With PBEsol+DMFT, we obtain for monoclinic Sn2VTiS8 (P2/m) a largest lasting moment of a d shell in the paramagnet of 0.892 μB, a largest instantaneous moment of a d shell of 1.871 μB and a mass enhancement of the quasiparticles of 1.730.

With MACE-MPA-0 (machine-learned potential), we obtain for tetragonal VCo2GeSi2 (P4/mmm) a lowest optical phonon at the zone centre (negative if imaginary) of 75.82 cm⁻¹.